Computed values

the reaction SiHOC(CF3)(CHC(CF3)(O))* → hfac* + SiH* on Rh(111), hfac: hexafluoroacetylacetonate
functional: rev-vdW-DF2
remark: this method missed its lab check
transition-state energy relative to the adsorbed reactant: 0.62 eV

gaseous Ti(C5Me5)(NEt2)3
functional: PBE0-D3(BJ)
magnitude of the dipole moment: 0.96 D
energy of the highest occupied molecular orbital: -5.12 eV
calculated E$_{LUMO}$ − E$_{HOMO}$: 4.48 eV
zero-point vibrational energy (ZPVE): 1687.0 kJ/mol
S⦵(298 K): 841 J/(mol K)
harmonic wavenumber of the most intense infrared absorption: 3041 1/cm